Calculated properties

HSE06 hybrid DFT predicts that substitutional nitrogen (N_O) with additional hydrogen near the a-Al2O3/a-InGaZnO4 heterointerface (distance from interface 1 into the amorphous InGaZnO4: 0.2 Å) (remark: one site in one model; shallow levels aren't counted; the passivant doesn't stay bonded at the defect; includes a wider rearrangement of the stack; a more oxidized form may be more stable; its depth differs with its charge) has a stable charge state at the a-InGaZnO4 VBM of 6 e and a thermodynamically stable charge state for E_F at the a-InGaZnO4 CBM of 0.00 e. r2SCAN+rVV10 gives the band of the Si-O stretch of OH bonded to Hf and Si (one mode per cell) at the reacting site after the step O-HfCl3* + MeOH → O-HfCl2(OMe)* + HCl (earlier: HfCl4 binds at O-H and loses Cl as HCl) on hydroxylated α-cristobalite SiO2(101) (single silanols, 4.9 OH/nm²) (cell area 1.6 nm²) (remark: the product may have lower forms) a ⟨d⟩ of the stretching bonds of 1.670 angstrom and a longitudinal Cartesian force constant between the bonded atoms of 19.5 eV/Å². ωB97X-D3(BJ) predicts that the initial complex formed between SiH2I2 and GeH2 in the gas phase en route to the insertion product GeH2ISiH2I (singlet state) has a ΔS(298 K, 1 bar) relative to separated reactants of -139.6 J/(mol K) and a net Hirshfeld charge on the first reactant moiety of 0.18 e. r2SCAN+rVV10 predicts that the reaction SiCl4(g) → SiCl3* + Cl* (dissociative adsorption) at two neighbouring top atoms (bare Si and bare Si) on otherwise H-covered 4H-SiC(0001) (0.98 nm² surface cell) (remark: its electronic state is in doubt) has a zero-point vibrational energy (ZPVE) correction to the reaction energy of the product relative to the separated reactants of 0.04 eV. DD-RSH-CAM gives Au on La's site in hexagonal La2O3 (P-3m1) (remark: spin-orbit coupling matters here, and is left out; less sure for a partly filled d or f shell; r2SCAN misplaces the host's 4f levels; the carriers may be the host's own; a charge may not be stable; the host's gap may be too wide) a (3+/4+) thermodynamic transition level above the valence band edge of 0.36 eV, a (3+/4+) thermodynamic transition level below the conduction band edge of 5.87 eV, a (2+/3+) thermodynamic transition level above the valence band edge of 1.64 eV, a (2+/3+) thermodynamic transition level below the conduction band edge of 4.59 eV, a (0/2+) thermodynamic transition level above the valence band edge of 2.03 eV and a (0/2+) thermodynamic transition level below the conduction band edge of 4.20 eV. B2GP-PLYP-D3(BJ)//ωB97X-D3(BJ) gives the gas-phase dissociative ionization e⁻ + MnCp(CO)2(NCMe) → MnCp(CO)2 + MeCN⁺ + 2 e⁻ (NCMe: acetonitrile) (remark: not checked against measurements; the double hybrid and the other functionals disagree; a ground state's spin is unsure; spin-contaminated) a 0 K thermochemical threshold energy of 14.12 eV. rev-vdW-DF2 gives solid Lu(C15H26NSi)(C4H14NSi2)2 (C15H26NSi has SMILES Cc1c(C)c(C)[c-]([Si](C)(C)N2CCCC2)c1C, C4H14NSi2 has SMILES C[SiH](C)[N-][SiH](C)C) (crystal of discrete molecules packed in P21/c, 4 f.u. in the primitive cell) (remark: this method missed its lab check on differences between like compounds; this functional's sublimation energies depend on the pseudopotentials) an electronic sublimation energy (no vibrational corrections) of 167.1 kJ/mol, an enthalpy of sublimation at 298 K, estimated as the static sublimation energy minus 2RT of 162.1 kJ/mol, a static sublimation energy without molecular relaxation of 178.7 kJ/mol and an energy of the gas-phase optimised molecule relative to the isolated molecule in its crystal conformation of -11.7 kJ/mol. rev-vdW-DF2 predicts that the reaction CCCH2O* + O* → CCCHO* + OH* on Ir(100) (remark: not checked against measurements) has an energy change of the surface reaction, each species adsorbed on its own of -0.38 eV.